Calculated properties

## monoclinic HfO2 (P2_1/c, #14), (Nb_Hf + Sn_Hf) complex, charge 0, spin 1/2, about C1 symmetry, nucleus: O with 3 Hf at 2.14 to 2.25 Å and 1 Sn at 2.21 Å, 4.0 Å from the atom with the most spin
r²SCAN on HSE06 geometries results
e²qQ/h for ¹⁷O: -2.00 MHz
Voronoi atomic spin population ρ: 0.007 electrons

## HfZrO4 (Pc), C on O's site next to Sc on Hf's site, polar orthorhombic phase, Hf and Zr in alternate (001) planes, charge +2, spin 1/2, on the O site with 1 Hf and 2 Zr at a mean 2.11 Å, about C1 symmetry, nucleus: O with 1 C at 1.36 Å, 1 Sc at 2.17 Å, 1 Hf at 2.21 Å and 1 Zr at 2.60 Å, 1.36 Å from the atom with the most spin
r²SCAN on HSE06 geometries results
e²qQ/h for ¹⁷O: -7.36 MHz
Voronoi atomic spin population ρ: 0.106 electrons

## sapphire (Al2O3), (Ge_Al + Y_Al) complex, charge 0, spin 1/2, about C3 symmetry, nucleus: O with 4 Al at 1.83 to 1.99 Å, 4.19 Å from the atom with the most spin, mean of 3 alike
r²SCAN on HSE06 geometries results
remark: this charge is never the stable one
e²qQ/h for ¹⁷O: 2.07 MHz
Voronoi atomic spin population ρ: 0.005 electrons

## m-ZrO2, Cr_Zr, charge -1, spin 3/2, about C1 symmetry, nucleus: O with 1 Cr at 1.94 Å and 2 Zr at 2.05 to 2.07 Å, 1.94 Å from the atom with the most spin
r²SCAN on HSE06 geometries results
e²qQ/h for ¹⁷O: -1.93 MHz
Voronoi atomic spin population ρ: 0.013 electrons